Mo3Ir (Pm-3n), +0.75% biaxial strain in the (110) plane
functional: DFT-r2SCAN
electronic density of states near the Fermi level (within about 0.2 eV): 1.150 states/eV per atom
E(ε) − E(0): 2.294 meV/atom
mean in-plane stress (negative in compression): 3.309 GPa

Ti3CoPd2Ge3 (titanium cobalt palladium germanide) (Amm2), +2.25% shear strain between [010] and [001]
functional: DFT-PBEsol
electronic density of states near the Fermi level (within about 0.2 eV): 0.773 states/eV per atom

ScNbC2 (scandium niobium carbide) (R-3m), -3% biaxial strain in the (11-20) plane
functional: DFT-PBEsol
electronic density of states near the Fermi level (within about 0.2 eV): 0.156 states/eV per atom
average Fermi velocity: 5.304 10⁵ m/s
E(ε) − E(0): 35.96 meV/atom
mean in-plane stress (negative in compression): -17.39 GPa

cupric oxide (P4_2/mmc)
functional: DFT (LDA)
electronic density of states near the Fermi level (within about 0.2 eV): 0.564 states/eV per atom
average Fermi velocity: 2.936 10⁵ m/s